DFT results

compound	case	functional	remark	result
wurtzite GaN with Zn on 18.8% of the cation sites and compensating vacancies on 6.25% of the N sites	stress-free, one quasi-random Ga39Zn9N45 cell	r2SCAN+rVV10	-	mean Bader net atomic charge on gallium 1.65 e; mean Bader net atomic charge on zinc 1.05 e; mean Bader net atomic charge on nitrogen -1.64 e
planar-constrained hexagonal h-GaN with 16.7% of the cations replaced by Lu	stress-free, one quasi-random Ga40Lu8N48 cell	r2SCAN+rVV10	-	mean Bader net atomic charge on gallium 1.68 e; mean Bader net atomic charge on lutetium 1.96 e; mean Bader net atomic charge on nitrogen -1.72 e
Be/Sn co-doped zinc-blende GaN (16.7% Be and 16.7% Sn, as fractions of cation sites)	stress-free, one quasi-random Ga32Be8Sn8N48 cell	r2SCAN+rVV10	-	mean Bader net atomic charge on gallium 1.64 e; mean Bader net atomic charge on tin 2.01 e; mean Bader net atomic charge on beryllium 1.73 e; mean Bader net atomic charge on nitrogen -1.71 e
Mg/Ti co-doped zinc-blende GaN (25% Mg and 25% Ti, as fractions of cation sites)	stress-free, one quasi-random Ga24Mg12Ti12N48 cell	r2SCAN+rVV10	-	mean Bader net atomic charge on gallium 1.63 e; mean Bader net atomic charge on titanium 2.02 e; mean Bader net atomic charge on magnesium 1.69 e; mean Bader net atomic charge on nitrogen -1.74 e
planar-constrained hexagonal h-GaN with 25% of the cations replaced by La	stress-free, one quasi-random Ga36La12N48 cell	r2SCAN+rVV10	-	mean Bader net atomic charge on gallium 1.60 e; mean Bader net atomic charge on lanthanum 1.86 e; mean Bader net atomic charge on nitrogen -1.67 e
vacancy-compensated Ga-doped Pca2₁ ZrO2, Ga on 6.25% of cation sites and vacancies on 1.56% of O sites	(111) film at +2% biaxial strain, one quasi-random Zr30Ga2O63 cell	r2SCAN+rVV10	-	mean Bader net atomic charge on gallium 2.00 e; mean Bader net atomic charge on zirconium 2.69 e; mean Bader net atomic charge on oxygen -1.34 e
tetragonal P42/nmc Hf0.5Zr0.5O2 with Ga substituting 6.25% of the cation sites and charge-compensating vacancies on 1.56% of the O sites	clamped to the polar phase's (111) plane at +2% biaxial strain, in its own lowest orientation, one quasi-random Hf15Zr15Ga2O63 cell	r2SCAN+rVV10	the tetragonal cell is distorted, and is tetragonal only on average	mean Bader net atomic charge on gallium 1.99 e; mean Bader net atomic charge on hafnium 2.72 e; mean Bader net atomic charge on zirconium 2.70 e; mean Bader net atomic charge on oxygen -1.35 e
planar-constrained hexagonal h-GaN with 8.33% of the cations replaced by Lu	stress-free, one quasi-random Ga44Lu4N48 cell	r2SCAN+rVV10	-	mean Bader net atomic charge on gallium 1.69 e; mean Bader net atomic charge on lutetium 1.97 e; mean Bader net atomic charge on nitrogen -1.72 e
GaN in the flat-layer P6_3/mmc-type hexagonal structure (planarity imposed), cation sites 6.25% occupied by Si and 2.08% vacant for charge neutrality	stress-free, one quasi-random Ga44Si3N48 cell	r2SCAN+rVV10	-	mean Bader net atomic charge on gallium 1.71 e; mean Bader net atomic charge on silicon 3.14 e; mean Bader net atomic charge on nitrogen -1.76 e
rock salt Ga0.75Sc0.25N with Lu on 2.08% of the cation sites	stress-free, one quasi-random Ga35Sc12LuN48 cell	r2SCAN+rVV10	-	mean Bader net atomic charge on gallium 1.71 e; mean Bader net atomic charge on scandium 1.92 e; mean Bader net atomic charge on lutetium 1.97 e; mean Bader net atomic charge on nitrogen -1.77 e
rock salt GaN with Sc on 29.2% of the cation sites	stress-free, one quasi-random Ga34Sc14N48 cell	r2SCAN+rVV10	-	mean Bader net atomic charge on gallium 1.71 e; mean Bader net atomic charge on scandium 1.92 e; mean Bader net atomic charge on nitrogen -1.77 e
rock salt GaN with Lu on 4.17% of the cation sites	stress-free, one quasi-random Ga46Lu2N48 cell	r2SCAN+rVV10	-	mean Bader net atomic charge on gallium 1.75 e; mean Bader net atomic charge on lutetium 2.00 e; mean Bader net atomic charge on nitrogen -1.76 e
zinc blende GaN with Zr on 6.25% of the cation sites and compensating vacancies on 2.08% of the cation sites	stress-free, one quasi-random Ga44Zr3N48 cell	r2SCAN+rVV10	-	mean Bader net atomic charge on gallium 1.65 e; mean Bader net atomic charge on zirconium 2.29 e; mean Bader net atomic charge on nitrogen -1.65 e
Mg/Si co-substituted wurtzite GaN with cation-site fractions of 16.7% Mg and 16.7% Si	(0001) film at -2% biaxial strain, one quasi-random Ga32Mg8Si8N48 cell	r2SCAN+rVV10	-	mean Bader net atomic charge on gallium 1.67 e; mean Bader net atomic charge on magnesium 1.69 e; mean Bader net atomic charge on silicon 3.15 e; mean Bader net atomic charge on nitrogen -1.92 e
yttrium-doped wurtzite GaN (16.7% of cation sites)	(0001) film at -2% biaxial strain, one quasi-random Ga40Y8N48 cell	r2SCAN+rVV10	-	mean Bader net atomic charge on gallium 1.64 e; mean Bader net atomic charge on yttrium 1.99 e; mean Bader net atomic charge on nitrogen -1.70 e
planar-constrained hexagonal h-GaN with 8.33% of the cations replaced by Gd	clamped to the wurtzite phase's (0001) plane at +3% biaxial strain, one quasi-random Ga44Gd4N48 cell	r2SCAN+rVV10	-	mean Bader net atomic charge on gallium 1.69 e; mean Bader net atomic charge on gadolinium 1.90 e; mean Bader net atomic charge on nitrogen -1.70 e